Simulation summary

Calculations on the reaction Hf(NH2)Cp2Cl* → Hf(HCl)Cp2(NH)* on Hf/N-terminated HfN(100) with RPBE//rev-vdW-DF2 (remark: the barrier may be far too high, as the path may not begin at the reactant's lowest pose; the path's real top is probably higher; probably too high; only an estimate, as no saddle converged; a reactant or product has no intact minimum) yield an activation barrier relative to the adsorbed reactant of 3.14 eV.
With optB88-vdW//rev-vdW-DF2, we obtain for the dissociation of adsorbed Nb(CH3)3Cl2 into adsorbed Nb(CH3)3Cl and Cl on the I-covered, Si-terminated NbSi2(10-12) surface (5.2 I nm⁻²) (surface cell area 1.53 nm²) (remark: the same calculation in rev-vdW-DF2 missed its lab check on clean surfaces' barriers; the surface itself rearranges; the layer rearranges into a higher form than its reference, and a lower one may exist) an activation barrier relative to the adsorbed reactant of 2.12 eV and an energy of the activated complex relative to the reactant in the gas phase of 1.30 eV.
With r2SCAN+rVV10//rev-vdW-DF2, we obtain for Si3H8* splitting into SiH3SiH2* and SiH3* on the (112) facet of tetragonal MoSi2, Si-terminated, with 4.0 N(CH3)2 per nm² preadsorbed (surface cell area 1.24 nm²) (remark: the same calculation in rev-vdW-DF2 missed its lab check on clean surfaces' barriers; only an estimate, as no saddle converged) an activation barrier relative to the adsorbed reactant of 1.68 eV, an energy of the activated complex relative to the reactant in the gas phase of 1.21 eV and a change in apparent activation energy relative to the clean surface, both measured from the gas phase of 1.24 eV.
With optB88-vdW//rev-vdW-DF2, we obtain for *CoF2 → *CoF + *F on the Co/Si-terminated CoSi2(110) facet (remark: the same calculation in rev-vdW-DF2 missed its lab check) an activation barrier relative to the adsorbed reactant of 0.53 eV.
Calculations on the reaction Mo(NH3)P* → MoP* + NH3* on Mo/N-terminated β-Mo2N(001) with rev-vdW-DF2 (remark: this method missed its lab check) yield an activation barrier relative to the adsorbed reactant of 0.86 eV.
With RPBE//rev-vdW-DF2, we obtain for the dissociation SiH3CH3* → SiH2CH3* + H* on the mixed Ni/Si-terminated NiSi(111) surface precovered with 1.9 dmap per nm² (1.54 nm² cell, dmap: 1-dimethylamino-2-propoxide) (remark: an adsorbed state may be short-lived; the layer has a lower arrangement that the search missed; the saddle has no imaginary mode on a rigid slab; the barrier may be too low, as DFT didn't follow the whole path; the reactant is unbound in this method, so this means little) an activation barrier relative to the adsorbed reactant of 0.22 eV.
Calculations on the reaction Co(iPr-amd)2* → Co(iPr-amd)* + iPr-amd* on Co/Si-terminated CoSi(100) precovered with 10.2 H per nm² (1.56 nm² cell, iPr-amd: N,N'-diisopropylacetamidinate) with optB88-vdW//rev-vdW-DF2 (remark: the same calculation in rev-vdW-DF2 missed its lab check on clean surfaces' barriers; close to its periodic image, so may depend on the cell's size; only an estimate, as no saddle converged) yield an activation barrier relative to the adsorbed reactant of 0.00 eV.
With r2SCAN+rVV10//rev-vdW-DF2, we obtain for the dissociation of adsorbed CH3 into adsorbed CH2 and H on the C-covered, Al-terminated Al3Ti(110) surface (12.1 C nm⁻²) (surface cell area 1.4 nm²) (remark: the same calculation in rev-vdW-DF2 missed its lab check on clean surfaces' barriers; the surface itself rearranges; the layer rearranges into a lower form than its reference; the layer has a lower arrangement that the search missed; counts from the reactant's rearranged layer; the search may have missed a lower arrangement of the layer; may include a further rebuilding of the surface) an activation barrier relative to the adsorbed reactant of 1.12 eV.